Calculated properties

compound; symmetry; case; theory; remark; result
SrY2O4; Fd-3m; -; GAM; -; ΔEf -2.95 eV/atom
1T-SnSe2; P-3m1; +3% biaxial strain in the (0001) plane; rev-vdW-DF2; -; lowest optical-branch frequency at the BZ center (negative for an imaginary mode) 125.0 cm⁻¹
Zr3AgZn2; P4/mmm; -; HSE06; without LO-TO splitting; ω_max(Γ) 185 cm⁻¹
ReRhCoSi; F-43m; -; r2SCAN; without LO-TO splitting; ω_max(Γ) 235 cm⁻¹